First-principles data

[r²SCAN] BKO₈S₂ [P4/ncc, no. 130], temperature: 600 K: four phonon percent of heat carrying phonons scattering = 17, tunnelling percent of conductivity = 25
[r²SCAN] CuF3 [Im-3], at 600 K: four phonon percent of heat carrying phonons scattering = 14, tunnelling percent of conductivity = 17
[r²SCAN] γ-calcium sulphate [P6₄22, no. 181], temperature: 300 K: four phonon percent of heat carrying phonons scattering = 11, tunnelling percent of conductivity = 14
[r²SCAN] Gd₂O₁₄S₂Te₂Zn [P1̄, no. 2], temperature: 300 K: four phonon percent of heat carrying phonons scattering = 7, tunnelling percent of conductivity = 13
[r²SCAN+U] Ni₂O₅S [C2/m, no. 12], temperature: 300 K: four phonon percent of heat carrying phonons scattering = 26, tunnelling percent of conductivity = 19
[r²SCAN+U] gillespite-type CaCrO₁₀Si₄, temperature: 300 K: four phonon percent of heat carrying phonons scattering = 16, tunnelling percent of conductivity = 34
[r²SCAN+U] Tb2Co(SO4)2(TeO3)2 [P-1], at 300 K: four phonon percent of heat carrying phonons scattering = 7, tunnelling percent of conductivity = 11
[r²SCAN] InO₈RbSe₂ [R3̄, no. 148], temperature: 300 K: four phonon percent of heat carrying phonons scattering = 15, tunnelling percent of conductivity = 19
[r²SCAN] CdZr4(PO4)6 [R-3], at 300 K: four phonon percent of heat carrying phonons scattering = 12, tunnelling percent of conductivity = 36
[r²SCAN] potassium beryllium oxalate [Pnma, no. 62], temperature: 300 K: four phonon percent of heat carrying phonons scattering = 9, tunnelling percent of conductivity = 28
[r²SCAN+U] Al₃Cr₂O₁₂Y₃ [Ia3̄d, no. 230], temperature: 600 K: four phonon percent of heat carrying phonons scattering = 7, tunnelling percent of conductivity = 25
[r²SCAN] AlO₄RbSi [Pna2₁, no. 33], temperature: 300 K: four phonon percent of heat carrying phonons scattering = 13, tunnelling percent of conductivity = 24
[r²SCAN] BBrN₂Sr₂ [R3̄m, no. 166], temperature: 300 K: four phonon percent of heat carrying phonons scattering = 15, tunnelling percent of conductivity = 1
[r²SCAN] strontianite (strontium carbonate) [Pnma, no. 62], temperature: 300 K: four phonon percent of heat carrying phonons scattering = 11, tunnelling percent of conductivity = 7
[r²SCAN] Pr(SO4)Cl [P21/c], at 300 K: four phonon percent of heat carrying phonons scattering = 15, tunnelling percent of conductivity = 28
[r²SCAN] SrCa(CO3)2 [Pmc21], at 300 K: four phonon percent of heat carrying phonons scattering = 10, tunnelling percent of conductivity = 21
[r²SCAN] Sc2(CN2)3 [R-3c], at 600 K: four phonon percent of heat carrying phonons scattering = 14, tunnelling percent of conductivity = 14
[r²SCAN] C₂LaLiO₆ [C2/c, no. 15], temperature: 300 K: four phonon percent of heat carrying phonons scattering = 6, tunnelling percent of conductivity = 10
[r²SCAN+U] eldfellite-type NaO₈S₂V, temperature: 300 K: four phonon percent of heat carrying phonons scattering = 11, tunnelling percent of conductivity = 16
[r²SCAN] monoclinic barium carbonate, temperature: 300 K: four phonon percent of heat carrying phonons scattering = 11, tunnelling percent of conductivity = 6
[r²SCAN] B₆Ba₂CaO₁₂ [R3̄c, no. 167], temperature: 300 K: four phonon percent of heat carrying phonons scattering = 6, tunnelling percent of conductivity = 11
[r²SCAN+U] serrabrancaite (MnPO₄·H₂O), temperature: 300 K: four phonon percent of heat carrying phonons scattering = 6, tunnelling percent of conductivity = 5
[r²SCAN+U] B₂CrF₈ [C2/c, no. 15], temperature: 300 K: four phonon percent of heat carrying phonons scattering = 14, tunnelling percent of conductivity = 34
[r²SCAN] C₃In₂N₆ [R3̄c, no. 167], temperature: 300 K: four phonon percent of heat carrying phonons scattering = 6, tunnelling percent of conductivity = 6
[r²SCAN] Cu₇LaO₁₂ [Im3̄, no. 204], temperature: 300 K: four phonon percent of heat carrying phonons scattering = 3, tunnelling percent of conductivity = 3
[r²SCAN] BCl₂CsO₃Zn₂ [R32, no. 155], temperature: 300 K: four phonon percent of heat carrying phonons scattering = 18, tunnelling percent of conductivity = 16
[r²SCAN] BaGaGeH [P3m1, no. 156], temperature: 600 K: four phonon percent of heat carrying phonons scattering = 18
[r²SCAN] As₃CsO₁₂Zr₂ [R3̄c, no. 167], temperature: 300 K: four phonon percent of heat carrying phonons scattering = 10, tunnelling percent of conductivity = 36
[r²SCAN+rVV10] C2H13B11KNO [C2/m], at 300 K: four phonon percent of heat carrying phonons scattering = 32, tunnelling percent of conductivity = 39
[r²SCAN] B₄Bi₂Cu₅O₁₄ [P1̄, no. 2], temperature: 300 K: four phonon percent of heat carrying phonons scattering = 11, tunnelling percent of conductivity = 15
[r²SCAN] Na4Li5(BO3)3 [C2/c], at 300 K: four phonon percent of heat carrying phonons scattering = 19
[r²SCAN] zabuyelite (Li2CO3) [C2/c], at 300 K: four phonon percent of heat carrying phonons scattering = 15, tunnelling percent of conductivity = 3